First-principles data

Formula, Symmetry, System, Functional, Remark, Result
yttrium oxide iodide (YOI), -, "fluorine-for-oxygen substitution (FO) in a sheet, 1-in-8 replacement", GGA-PBEsol, -, total spin magnetic moment of the cell 1 μ_B; largest atomic spin magnetic moment 0.076 μ_B
Ca2NCl, R-3m, "Ge substituting for N, 1 in 7", r²SCAN, -, total spin magnetic moment of the cell 1 μ_B; largest atomic spin magnetic moment 0.321 μ_B
3R-silver indium oxide, -, "phosphorus-for-oxygen substitution (PO), 1-in-14 replacement", GGA-PBEsol, -, total spin magnetic moment of the cell 1 μ_B; largest atomic spin magnetic moment 0.218 μ_B
Al6PAs5, Pm, "neutral arsenic on the aluminum site (AsAl) (site 5 of 6), 24-atom supercell", r²SCAN, -, total spin magnetic moment of the cell 0.003 μ_B; largest atomic spin magnetic moment 0.000 μ_B
aluminum gallium nitride (AlGa3N4), P3m1, "neutral gallium vacancy (VGa) (site 2 of 3), 32-atom supercell", GGA-PBEsol, "doubtful: the moment doesn't fit the electron count, so bands are partly filled on this k-mesh", total spin magnetic moment of the cell 2.757 μ_B; largest atomic spin magnetic moment 0.467 μ_B
1T-HfS2, P-3m1, "Lu substituting for Hf, under +3% of biaxial strain in the (0001) plane, 1 in 9", HSE, doubtful, total spin magnetic moment of the cell 1 μ_B
In3GaSe3S, P3m1, "phosphorus-for-sulfur substitution (PS), 1-in-4 replacement", LDA, "doubtful: the moment doesn't fit the electron count, so bands are partly filled on this k-mesh", total spin magnetic moment of the cell 0.514 μ_B; largest atomic spin magnetic moment 0.043 μ_B
alpha-quartz silicon(IV) oxide, P3221, "aluminum-for-silicon substitution (AlSi), 1-in-9 replacement", GGA-PBEsol, -, total spin magnetic moment of the cell 1 μ_B; largest atomic spin magnetic moment 0.154 μ_B
cadmium thiochromite (CdCr2S4), I41/amd, "gallium-for-cadmium substitution (GaCd), 1-in-4 replacement", GGA-PBEsol, "doubtful: the moment doesn't fit the electron count, so bands are partly filled on this k-mesh", total spin magnetic moment of the cell 23.11 μ_B; largest atomic spin magnetic moment 2.663 μ_B
Al3PAs2, I-4m2, "neutral aluminum vacancy (VAl) (next to 4 As), 30-atom supercell", GGA-PBEsol, -, total spin magnetic moment of the cell 1.045 μ_B; largest atomic spin magnetic moment 0.080 μ_B
BaSe, I4/mmm, "neutral Ba vacancy, under -0.75% of biaxial strain in the (001) plane, 32-atom cell", HSE03, doubtful, total spin magnetic moment of the cell 2 μ_B
GeSi5N8, Pm, "carbon-for-nitrogen substitution (CN) (site 7 of 8), doped with 6.25% carbon", GGA-PBE, -, total spin magnetic moment of the cell 1 μ_B; largest atomic spin magnetic moment 0.759 μ_B
lead aluminum sulfide (PbAl2S4), Cccm, "neutral hydrogen interstitial defect (H_i), 28-atom supercell", GGA-PBEsol, -, total spin magnetic moment of the cell 1 μ_B; largest atomic spin magnetic moment 0.109 μ_B
indium gallium phosphide (InGa5P6), P3m1, "neutral indium on the phosphorus site (InP) (site 5 of 6), 36-atom supercell", GGA-PBE, doubtful, total spin magnetic moment of the cell 0.135 μ_B; largest atomic spin magnetic moment 0.019 μ_B
ScAlN2, Pna21, "neutral N vacancy (site 2 of 2), 32-atom cell", r2SCAN+rVV10, -, total spin magnetic moment of the cell 1 μ_B; largest atomic spin magnetic moment 0.089 μ_B
hafnium zirconium sulfide (HfZrS4), P-3m1, "arsenic-for-sulfur substitution (AsS) (next to 3 Hf), +1.5% (0001) epitaxial strain, dopant fraction 1/16", r²SCAN, doubtful, total spin magnetic moment of the cell 0.312 μ_B; largest atomic spin magnetic moment 0.086 μ_B
chalcopyrite CuGaTe2, I-42d, "Co substituting for Cu, under +1.6% of biaxial strain in the (001) plane, 1 in 8", r2SCAN+rVV10, -, total spin magnetic moment of the cell 2 μ_B; largest atomic spin magnetic moment 1.853 μ_B
aluminum monophosphide (AlP), I-4m2, "lead-for-aluminum substitution (PbAl), biaxial ε∥ = -0.8% on (001), 6.25% Pb", r²SCAN, -, total spin magnetic moment of the cell 0.942 μ_B; largest atomic spin magnetic moment 0.085 μ_B
InGa3Se3S, P3m1, "Ge substituting for Ga (next to 1 In and 3 Se), 1 in 12", PBE+D3(BJ), "doubtful: the moment doesn't fit the electron count, so bands are partly filled on this k-mesh", total spin magnetic moment of the cell 0.734 μ_B; largest atomic spin magnetic moment 0.076 μ_B
Sc3InN4, P4/mmm, "C substituting for N (site 2 of 3), under -2.4% of biaxial strain in the (001) plane, 1 in 16", GGA-PBE, "doubtful: the moment doesn't fit the electron count, so bands are partly filled on this k-mesh", total spin magnetic moment of the cell 0.556 μ_B; largest atomic spin magnetic moment 0.093 μ_B
Mg3SSe2, I-4m2, "Sb substituting for Se, 10% Sb", GGA-PBE, -, total spin magnetic moment of the cell 0.999 μ_B; largest atomic spin magnetic moment 0.261 μ_B
Al2PAs, R3m, "neutral aluminum on the arsenic site (AlAs), biaxially strained by +1.2% in the (0001) plane ({111} in cubic notation), cell of 28 atoms", GGA-PBEsol, -, total spin magnetic moment of the cell 1.999 μ_B; largest atomic spin magnetic moment 0.181 μ_B
WMoS3Se, P3m1, "As substituting for Se, 1 in 4", LDA, doubtful, total spin magnetic moment of the cell 0.000 μ_B; largest atomic spin magnetic moment 0.000 μ_B
magnesium zinc oxide (Mg6ZnO7), C2/m, "neutral magnesium vacancy (VMg) (site 3 of 3), 42-atom supercell", PBEsol+D3, -, total spin magnetic moment of the cell 2 μ_B; largest atomic spin magnetic moment 0.268 μ_B